Cd2ZnTe3 [I-4m2], (100) surface, 4.5 Å film / revPBE+D3(BJ) (remark: doubtful: it includes the strain energy of another functional's geometry) / surface energy σ 0.46 J/m2